DFT results

When an Al atom (in C5H13AlO; bonded to O and 2 C, and to Ge of the surface) of reacted AlMe2(OiPr) (inserted into a surface Ge-Si bond) on H-terminated Si0.5Ge0.5(100)-(2×1) (one H per dimer atom) (areal coverage of 0.82 per square nanometer) is calculated with HSE06 ΔSCF on r2SCAN+rVV10 geometries (remark: its lab check passed, but had no case like this; one random arrangement of the alloy; its calibration, in a metal, may not carry over; other products may be lower), the Al 2p3/2 binding energy (referenced to the vacuum level of the adsorbate-free surface, calibrated to one measured line) is 77.44 eV. When Ni/Si-terminated NiSi(010) with one Ni atom 0.1 Å below the surface replaced by Zn (c > a > b cell setting, Zn does not stay on the site when relaxed) is calculated with rev-vdW-DF2, the z(Zn) − z(top atoms of clean surface) is 0.51 Å, the shift of Zn from its lattice site is 0.85 Å, the shortest Zn–Ni distance is 2.44 Å, the shortest Zn–Si distance is 2.57 Å, the Bader effective charge of Zn is 0.24 e and the max. host atom displacement is 0.98 Å.